Simulation summary

- Nb2Co2GaBi in I-42d: r2SCAN (remark: without LO-TO splitting) ω_max(Γ) 288 cm-1
- Na2PdS2 in Cmc21: r2SCAN (remark: without LO-TO splitting) ω_max(Γ) 330 cm-1
- Ca3SbP in Pnma: r2SCAN+rVV10 (remark: without LO-TO splitting) ω_max(Γ) 314 cm-1
- AgCu3O4 in P42/m: r2SCAN (remark: without LO-TO splitting) ω_max(Γ) 625 cm-1
- Sb2OSeS in C2/m: r2SCAN+rVV10 (remark: without LO-TO splitting) ω_max(Γ) 610 cm-1
- monoclinic SiP2O7: r2SCAN (remark: without LO-TO splitting) ω_max(Γ) 1313 cm-1; vs experiment: SiP2O7 (cubic, Pa-3): highest zone-centre phonon = 1234 cm⁻¹ (polycrystal, Ag mode, Raman spectroscopy)
- BaTeF6 in Fdd2: r2SCAN (remark: without LO-TO splitting) ω_max(Γ) 628 cm-1
- SrB4O6F2 in P-1: r2SCAN (remark: without LO-TO splitting) ω_max(Γ) 1445 cm-1
- BaZn(SO4)2 in P-3: r2SCAN (remark: without LO-TO splitting) ω_max(Γ) 1165 cm-1
- Hf6Al2N in Fm-3m: r2SCAN (remark: without LO-TO splitting) ω_max(Γ) 500 cm-1
- Sr3Te2Se in P-3m1: r2SCAN+rVV10 (remark: without LO-TO splitting) ω_max(Γ) 169 cm-1
- cubic Laves phase TiCo2: r2SCAN (remark: without LO-TO splitting) ω_max(Γ) 372 cm-1